Ir (space group Fm-3m), free-standing 1.09 nm thick (110) film, 8 atomic layers, with 9.5 O atoms/nm² adsorbed in an ordered layer on the top face, 300 K, current along [1-10] by r²SCAN (remark: not checked against measurements) → ballistic-limit G/W (chemical potential shift Δμ = -0.2 eV) 17.2 G₀/nm, ballistic-limit G/W (chemical potential shift Δμ = -0.1 eV) 19.2 G₀/nm, ballistic-limit G/W (chemical potential shift Δμ = +0.1 eV) 18.3 G₀/nm, ballistic-limit G/W (chemical potential shift Δμ = +0.2 eV) 18.9 G₀/nm
rhodium aluminide (RhAl) (space group Pm-3m), freestanding 0.45-nm-thick (100)-oriented thin film, 3 atomic layers, both faces Al-terminated, 300 K, current along [011] by PBEsol on rescaled r2SCAN geometries (remark: not checked against measurements; the relaxation wasn't fully converged; functionals differ widely on its moments) → ballistic conductance per unit width G/W 6.49 G₀/nm, specific ballistic conductance G_b/A 1.13 ×10¹⁵ S/m², per-area ballistic conductance ratio (G/A)/(G/A)_bulk 2.67, (σ/τ)/(σ/τ)_bulk at equal constant τ 1.66, G↑/(G↑ + G↓) in the ballistic limit (↑ = majority spin) 55 %
nickel monoaluminide (NiAl) (space group Pm-3m), freestanding 1.29-nm-thick (100)-oriented thin film, 9 atomic layers, both faces Al-terminated, with 6.1 N atoms/nm² adsorbed in an ordered layer on the top face, 300 K, current along [011] by r²SCAN (remark: not checked against measurements) → ballistic-limit G/W (chemical potential shift Δμ = -0.2 eV) 14.2 G₀/nm, ballistic-limit G/W (chemical potential shift Δμ = -0.1 eV) 14.1 G₀/nm, ballistic-limit G/W (chemical potential shift Δμ = +0.1 eV) 14.4 G₀/nm, ballistic-limit G/W (chemical potential shift Δμ = +0.2 eV) 14.4 G₀/nm
ruthenium (Ru) (space group P6_3/mmc), freestanding 1.71-nm-thick (0001)-oriented thin film, 8 atomic layers, with 7.9 F atoms/nm² adsorbed in an ordered layer on the top face, 300 K, current along [11-20] by PBEsol on rescaled r2SCAN geometries (remark: not checked against measurements) → ballistic conductance per unit width G/W 28.8 G₀/nm, specific ballistic conductance G_b/A 1.31 ×10¹⁵ S/m², per-area ballistic conductance ratio (G/A)/(G/A)_bulk 0.894, (σ/τ)/(σ/τ)_bulk at equal constant τ 0.680, ballistic conductance normalised by that of the bare film for the same transport direction 0.852
tantalum disilicide (TaSi2) (space group P6_222), freestanding 0.44-nm-thick (0001)-oriented thin film, 2 atomic layers, 300 K, current along [10-10] by RPBE on rescaled r2SCAN geometries (remark: not checked against measurements) → ballistic conductance per unit width G/W 4.81 G₀/nm, specific ballistic conductance G_b/A 0.845 ×10¹⁵ S/m², per-area ballistic conductance ratio (G/A)/(G/A)_bulk 2.39, (σ/τ)/(σ/τ)_bulk at equal constant τ 3.06
aluminum (Al) (space group Fm-3m), freestanding 1.2-nm-thick (100)-oriented thin film, 6 atomic layers, 300 K, current along [011] by PBEsol on rescaled r2SCAN geometries (remark: not checked against measurements) → ballistic conductance per unit width G/W 22.3 G₀/nm, specific ballistic conductance G_b/A 1.43 ×10¹⁵ S/m², per-area ballistic conductance ratio (G/A)/(G/A)_bulk 0.983, (σ/τ)/(σ/τ)_bulk at equal constant τ 0.911
titanium trialuminide (Al3Ti) (space group I4/mmm), freestanding 1.14-nm-thick (112)-oriented thin film, D022 structure, 5 atomic layers, 300 K, current along [11-1] by PBEsol on rescaled r2SCAN geometries (remark: not checked against measurements; functionals differ widely on its moments) → ballistic-limit G/W (chemical potential shift Δμ = -0.2 eV) 7.16 G₀/nm, ballistic-limit G/W (chemical potential shift Δμ = -0.1 eV) 6.39 G₀/nm, ballistic-limit G/W (chemical potential shift Δμ = +0.1 eV) 7.39 G₀/nm, ballistic-limit G/W (chemical potential shift Δμ = +0.2 eV) 5.89 G₀/nm
cobalt aluminide (CoAl) (space group Pm-3m), freestanding 0.8-nm-thick (110)-oriented thin film, 4 atomic layers, with 8.9 O atoms/nm² adsorbed in an ordered layer on the top face, 300 K, current along [1-10] by GGA-PBEsol (remark: not checked against measurements) → ballistic conductance per unit width G/W 3.79 G₀/nm, specific ballistic conductance G_b/A 0.368 ×10¹⁵ S/m², per-area ballistic conductance ratio (G/A)/(G/A)_bulk 0.843, (σ/τ)/(σ/τ)_bulk at equal constant τ 0.324, ballistic conductance normalised by that of the bare film for the same transport direction 0.657
zirconium nitride (ZrN) (space group Fm-3m), freestanding 1.72-nm-thick (111)-oriented thin film, 13 atomic layers, both faces Zr-terminated, 300 K, current along [10-1] by PBEsol on rescaled r2SCAN geometries (remark: not checked against measurements; functionals differ widely on its moments; another spin state competes) → ballistic-limit G/W (chemical potential shift Δμ = -0.2 eV) 15.9 G₀/nm, ballistic-limit G/W (chemical potential shift Δμ = -0.1 eV) 16.7 G₀/nm, ballistic-limit G/W (chemical potential shift Δμ = +0.1 eV) 17.8 G₀/nm, ballistic-limit G/W (chemical potential shift Δμ = +0.2 eV) 16.6 G₀/nm
IrAl (space group Pm-3m), freestanding 0.78-nm-thick (111)-oriented thin film, 9 atomic layers, both faces Al-terminated, 300 K, current along [1-21] by RPBE on rescaled r2SCAN geometries (remark: not checked against measurements) → ballistic conductance per unit width G/W 5.81 G₀/nm, specific ballistic conductance G_b/A 0.572 ×10¹⁵ S/m², per-area ballistic conductance ratio (G/A)/(G/A)_bulk 1.75, (σ/τ)/(σ/τ)_bulk at equal constant τ 1.52
molybdenum disilicide (MoSi2) (space group I4/mmm), freestanding 1.17-nm-thick (001)-oriented thin film, 9 atomic layers, both faces Si-terminated and cut 1.29 Å above the next Mo layer, 300 K, current along [110] by RPBE on rescaled r2SCAN geometries (remark: not checked against measurements) → ballistic conductance per unit width G/W 3.76 G₀/nm, specific ballistic conductance G_b/A 0.246 ×10¹⁵ S/m², per-area ballistic conductance ratio (G/A)/(G/A)_bulk 2.12, (σ/τ)/(σ/τ)_bulk at equal constant τ 1.86
copper (Cu) (space group Fm-3m), freestanding 4.95-nm-thick (111)-oriented thin film, 24 atomic layers, 300 K, current along [1-21] by r²SCAN (remark: not checked against measurements) → ballistic conductance per unit width G/W 68.7 G₀/nm, specific ballistic conductance G_b/A 1.07 ×10¹⁵ S/m², per-area ballistic conductance ratio (G/A)/(G/A)_bulk 0.952, (σ/τ)/(σ/τ)_bulk at equal constant τ 0.928